Simulation summary

the Y-Al-Ga compound YAlGa in P-6m2, no. 187 (constrained to the YAlSi lattice) was studied in PBEsol (remark: doubtful), where its out-of-plane (c-axis) ρλ product equals 15.83 10⁻¹⁶ Ω m². Within PBEsol, NbO in Pm-3m (-0.5% uniaxial strain along [111]) is found to have an out-of-plane (c-axis) ρλ product of 10.18 10⁻¹⁶ Ω m², a strain energy E_s of 0.281 meV/atom and a σ (uniaxial, tension positive) of -1.537 GPa. the Sr-Ga-Al compound SrGa3Al in I4mm, no. 107 was studied in PBEsol, where its out-of-plane (c-axis) ρλ product equals 50.54 10⁻¹⁶ Ω m². Within PBEsol, the Ti-Rh-Li compound TiRh2Li in P4/mmm, no. 123 (remark: doubtful) is found to have an out-of-plane (c-axis) ρλ product of 9.172 10⁻¹⁶ Ω m². the Au-Cu-In compound AuCu2In in P4/mmm, no. 123 was studied in r²SCAN, where its out-of-plane (c-axis) ρλ product equals 8.303 10⁻¹⁶ Ω m². Within PBEsol, Hf2NbN2 (hafnium niobium nitride) in R3m, no. 160 is found to have an out-of-plane (c-axis) ρλ product of 21.31 10⁻¹⁶ Ω m². Within PBEsol, the Ba-Ni-Ga compound BaNiGa in P63/mmc, no. 194 is found to have an out-of-plane (c-axis) ρλ product of 16.20 10⁻¹⁶ Ω m². Within r²SCAN, ZrNi2Si2 (zirconium nickel silicide) in I4/mmm, no. 139 (uniaxially strained by -0.75% along [001]) is found to have an out-of-plane (c-axis) ρλ product of 7.033 10⁻¹⁶ Ω m². Within r²SCAN, NbPtGe (niobium platinum germanide) in P63mc, no. 186 (constrained to the ZrPtGe lattice) is found to have an out-of-plane (c-axis) ρλ product of 8.057 10⁻¹⁶ Ω m². Within r²SCAN, the Ag-Y-Zn compound AgYZn4 in P6/mmm, no. 191 is found to have an out-of-plane (c-axis) ρλ product of 11.28 10⁻¹⁶ Ω m². Within PBEsol, AlB2-type tantalum diboride in P6/mmm, no. 191 is found to have an out-of-plane (c-axis) ρλ product of 5.610 10⁻¹⁶ Ω m². the In-Pd-Zn compound In2Pd3Zn in P4/mmm, no. 123 (constrained to the Mg2Pd3Zn lattice) was studied in r²SCAN, where its out-of-plane (c-axis) ρλ product equals 11.19 10⁻¹⁶ Ω m². Within r²SCAN, the Pd-Ag-Zn compound Pd2AgZn in P4/mmm, no. 123 (constrained to the Au2AgZn lattice) is found to have an out-of-plane (c-axis) ρλ product of 11.97 10⁻¹⁶ Ω m². the Ag-Zn-Ga compound Ag2ZnGa2 in P-3m1, no. 164 was studied in r²SCAN, where its out-of-plane (c-axis) ρλ product equals 13.12 10⁻¹⁶ Ω m². AlB2-type yttrium diboride was studied in PBEsol, where its out-of-plane (c-axis) ρλ product equals 14.18 10⁻¹⁶ Ω m². the Ag-Zn-Ga-Al compound AgZnGaAl2 in I4mm, no. 107 (constrained to the MgZnGaAl2 lattice) was studied in PBEsol, where its out-of-plane (c-axis) ρλ product equals 17.30 10⁻¹⁶ Ω m².